Calculated properties

Compound & Space group & Functional & Remark & Result & lab value \\
\hline
Nb$_4$Ir$_5$Sb$_5$ & I$\bar{4}$, #82 & DFT (r2SCAN) & - & C$_{11}$ 246 GPa; C$_{12}$ 123 GPa; C$_{13}$ 129 GPa; C$_{33}$ 249 GPa; C$_{44}$ 77.1 GPa; C$_{66}$ 66.2 GPa & - \\
Ra2ZnTeO6 & Fm-3m & DFT (r2SCAN) & - & minimum Te–O interatomic distance 1.96 Å; minimum Zn–O interatomic distance 2.18 Å; minimum Ra–O interatomic distance 2.93 Å & - \\
La$_2$IrPt$_3$Al$_4$ & P$\bar{4}$m2, #115 & DFT (r2SCAN) & - & average volume per atom 19.2 A^3/atom & - \\
La2RuAgC & P4/mmm & DFT (r2SCAN) & - & energy width ΔE of the hyperbolic window 0.00 eV; average interband contribution to Im(ε) in the 800–2500 nm range 20 & - \\
MnSnO$_4$ & I$\bar{4}$m2, #119 & hybrid DFT (HSE06) & - & computed direct band gap 1.14 eV & - \\
LiBaCeCl6 & P-31c & r²SCAN+U & - & average volume per atom 30.8 A^3/atom & - \\
EuBr$_3$·6H$_2$O & P2/c, #13 & r²SCAN+rVV10 & - & C$_{11}$ 36.0 GPa; C$_{12}$ 17.4 GPa; C$_{13}$ 17.5 GPa; C$_{22}$ 32.1 GPa; C$_{23}$ 9.6 GPa; C$_{33}$ 38.7 GPa & - \\
BaAu$_4$Sn & C2/m, #12 & DFT (r2SCAN) & - & energy width ΔE of the hyperbolic window 0.00 eV; average interband contribution to Im(ε) in the 800–2500 nm range 42 & - \\
C$_6$H$_8$N$_2$O$_4$ & P2$_1$/c, #14 & r²SCAN+rVV10 & - & CBM effective mass 7.20 m₀ & - \\
InGaTe & P3m1, #156 & r²SCAN+rVV10 & - & maximum ρλ over the transport axes 20.3 ×10⁻¹⁶ Ω m² & - \\
CaB2S4 & R-3 & DFT (r2SCAN) & - & occupation n_2p per B atom 2.3; occupation n_3p per S atom 4.6; S 3p-band center vs. VBM (occupied states) -2.13 eV & - \\
Ti$_6$MoAl$_5$ & Cmmm, #65 & DFT (r2SCAN) & - & Ti 3d PDOS at E$_F$ (states/eV/Ti atom) 1.30; Mo 4d PDOS at E$_F$ (states/eV/Mo atom) 0.34; Al 3p PDOS at E$_F$ (states/eV/Al atom) 0.13 & - \\
Y$_4$Al$_2$O & I4/mmm, #139 & DFT (r2SCAN) & metallic, and in good metals electrons carry most of the heat & carrier thermal conductivity LσT at 300 K calculated with PBEsol 8.3 W m-1 K-1; B/G 1.72; longitudinal sound velocity v$_L$ 5.49 km s⁻¹; transverse speed of sound 3.14 km s⁻¹; mean acoustic wave velocity 3.49 km s⁻¹; Debye temperature θ$_D$ 360 K; minimum phonon thermal conductivity 0.78 W m-1 K-1 & - \\
Li4Sc3GaS8 & R-3m & DFT (r2SCAN) & - & m$_h$* (ab plane) 0.55 m₀; hole effective mass along the c axis 3.1 m₀ & - \\
SrLa$_2$Pd & Cmcm, #63 & DFT (r2SCAN) & - & magnitude of the La quadrupole coupling constant 31.4 MHz; position of the highest-frequency peak in the lanthanum NQR spectrum 6.39 MHz; EFG tensor eigenvalue V$_{zz}$ for Pd 10.9 ×10²¹ V/m²; palladium electric field gradient (EFG) asymmetry parameter 0.74; magnitude of the Pd quadrupole coupling constant 173 MHz; position of the highest-frequency peak in the palladium NQR spectrum 47.8 MHz & - \\
MnFeGe & P$\bar{3}$m1, #164 & DFT (r2SCAN) & - & enthalpy of formation -0.06 eV atom⁻¹ & - \\
SrZrN$_2$ & P4/nmm, #129 & DFT (r2SCAN) & - & enthalpy of formation -1.56 eV atom⁻¹ & - \\
C8H3Cl2FN2 & P21/c & r²SCAN+rVV10 & - & mean atoms-in-molecules (AIM) basin volume for C 8.8 Å³; mean atoms-in-molecules (AIM) basin volume for H 5.9 Å³; mean atoms-in-molecules (AIM) basin volume for N 15.3 Å³; mean atoms-in-molecules (AIM) basin volume for Cl 28.8 Å³; mean atoms-in-molecules (AIM) basin volume for F 15.7 Å³ & - \\
Ca$_2$La$_4$Sb$_3$N$_2$ & I4/mmm, #139 & r²SCAN+rVV10 & - & density of states at the Fermi energy 0.28 per eV per atom & - \\
C$_{13}$H$_{11}$N$_3$O$_3$S & C2, #5 & DFT (r2SCAN) & - & r2SCAN band gap without spin-orbit coupling 1.81 eV & - \\
Mg2Pd3 & P4/mmm & DFT (r2SCAN) & - & imaginary part of the interband dielectric function at 0.5 eV 45; imaginary part of the interband dielectric function at 0.75 eV 36; imaginary part of the interband dielectric function at 1 eV 30; imaginary part of the interband dielectric function at 1.25 eV 20; imaginary part of the interband dielectric function at 1.5 eV 16; imaginary part of the interband dielectric function at 2 eV 12 & - \\
In4BrCl3 & Pmn21 & r²SCAN+rVV10 & - & mean Bader charge on indium atoms 0.73 e; mean Bader charge on bromine atoms -0.68 e; mean Bader charge on chlorine atoms -0.74 e & - \\
Ba$_2$TmO$_3$Cl & P4/nmm, #129 & r²SCAN shifted to the HSE06 gap & - & n$_o$(589 nm) 1.89; c-axis refractive index at 589 nm 1.92 & - \\
L12 LaPd3 & Pm-3m & DFT (r2SCAN) & - & bulk modulus B 119 GPa & - \\
C$_{14}$H$_{14}$CdN$_2$O$_5$ & P$\bar{1}$, #2 & r²SCAN+rVV10 & - & mean Bader charge on nitrogen atoms -1.34 e; mean Bader charge on hydrogen atoms 0.15 e; mean Bader charge on cadmium atoms 1.34 e; mean Bader charge on carbon atoms 0.39 e; mean Bader charge on oxygen atoms -1.26 e & - \\
CsNaMgTe$_2$ & C2/m, #12 & r²SCAN+rVV10 & - & m$_e$* along b 0.22 m₀; electron effective mass at 12° from the a axis 0.31 m₀; electron effective mass m$_e$* at 12° from the (001) normal 0.32 m₀ & - \\
HfAu$_2$ & I4/mmm, #139 & DFT (r2SCAN) & - & total spin magnetization with SOC 0.11 μB per formula unit & - \\
Ni$_7$GeP$_2$ & I4/mmm, #139 & DFT (r2SCAN) & - & average volume per atom 11.4 A^3/atom & - \\
C$_5$H$_7$N$_3$O$_3$ & P2$_1$/c, #14 & r²SCAN+rVV10 & - & CBM effective mass 8.80 m₀ & - \\
Ca2Ni2Si & Fdd2 & DFT (r2SCAN) & - & unscreened Drude plasma frequency ħω_p 2.24 eV; minimum unscreened plasma energy over polarizations 1.41 eV; lowest plasmon excitation energy 12.80 eV; −Re(ε)/Im(ε) at a wavelength of 633 nm 0.13; solar absorptivity of the opaque material 43 %; light transmittance τ$_v$ of a 10 nm layer 34 % & - \\
Si & Cm & hybrid DFT (HSE06) & - & computed direct band gap 1.78 eV; computed fundamental gap including spin–orbit effects 1.78 eV & Si (Fd-3m): band gap 1.11 eV (300 K); Si (phase not stated): smallest direct gap 3.4 eV (4.2 K, at Γ point) \\
Ga5P3Se2S & Pmm2 & DFT (r2SCAN) & - & mean Bader charge on gallium atoms 1.00 e; mean Bader charge on phosphorus atoms -0.90 e; mean Bader charge on selenium atoms -0.72 e; mean Bader charge on sulfur atoms -0.87 e & - \\